Q: What does r²SCAN give for Cu7Zn2 (P-62m)?
A: The nearest neighbours (Cu–Zn) is 2.44 Å and the nearest neighbours (Cu–Cu) is 2.47 Å.

Task: estimate the r2SCAN+rVV10 result for Tl3YSb2Se6 (C2/m).
Answer: nearest neighbours (Sb–Se) 2.87 Å, nearest neighbours (Y–Se) 2.87 Å and nearest neighbours (Tl–Se) 3.25 Å

Q: What does r²SCAN give for Fe1 Mg1 Pt1 Rh1 (#216)?
A: The nearest neighbours (Fe–Rh) is 2.65 Å, the nearest neighbours (Mg–Pt) is 2.65 Å and the nearest neighbours (Mg–Rh) is 2.65 Å.

Task: estimate the r²SCAN result for La6 N4 Pt1 (#63).
Answer: nearest neighbours (La–N) 2.52 Å and nearest neighbours (La–Pt) 2.91 Å

Q: What does r2SCAN+rVV10 give for Ba8RhAs3Br4 (R-3m)?
A: The nearest neighbours (Ba–Rh) is 3.12 Å, the nearest neighbours (Ba–As) is 3.21 Å and the nearest neighbours (Ba–Br) is 3.47 Å.

Q: What does r²SCAN give for Nb5 S2 (#15)?
A: The nearest neighbours (Nb–S) is 2.43 Å.

Q: What does r²SCAN give for Mg1 Na2 O6 Pt2 (#12)?
A: The nearest neighbours (Pt–O) is 2.03 Å, the nearest neighbours (Mg–O) is 2.05 Å and the nearest neighbours (Na–O) is 2.38 Å.

Q: What does r²SCAN give for P2 Rh1 Ti6 (#189)?
A: The nearest neighbours (Ti–Rh) is 2.48 Å and the nearest neighbours (Ti–P) is 2.57 Å.

Q: What does r2SCAN+rVV10 give for In1 Mg3 Se4 (#215)?
A: The nearest neighbours (Mg–Se) is 2.58 Å and the nearest neighbours (In–Se) is 2.77 Å.

Task: estimate the r²SCAN result for Mn1 Rh4 Sc3 (#123).
Answer: nearest neighbours (Mn–Rh) 2.70 Å and nearest neighbours (Sc–Rh) 2.73 Å

Task: estimate the r2SCAN+rVV10 result for C3H10CuO8 (#2).
Answer: nearest neighbours (H–O) 0.98 Å, nearest neighbours (H–C) 1.09 Å, nearest neighbours (C–O) 1.25 Å and nearest neighbours (Cu–O) 1.93 Å

Q: What does r²SCAN give for LaNi3Si (P4mm)?
A: The nearest neighbours (Ni–Si) is 2.28 Å and the nearest neighbours (La–Ni) is 3.00 Å.